## β-Mg2P2O7 [C2/m], +1.6% biaxial strain in the (001) plane, other dimensions held
PBE0@PBE results
theoretical Eg: 7.97 eV

## GeO8Si3 [Cmmm], (001) biaxial strain, ε∥ = +1%, ε⊥ = 0
MACE-MPA-0 (machine-learned potential) results
strain energy: 2.689 meV/atom
mean biaxial stress (tension positive): 4.926 GPa

## C3InN6Sc [R3c]
DFT-LDA results
direction-averaged hole mass mh (harmonic mean): 1.257 m₀

## Ti3AlN [Pm-3m], at 3 GPa
DFT (PBEsol) results
lowest optical phonon frequency at Γ (imaginary shown as negative): 125.2 cm⁻¹